TaVAs2Br2, ultrathin sheet by DFT-PBEsol => net spin moment 0.18 μ_B/atom
tetragonal intermetallic PdCuIr4 (P4/mmm, No. 123) by DFT-PBE => formation energy from the elements 0.74 eV per atom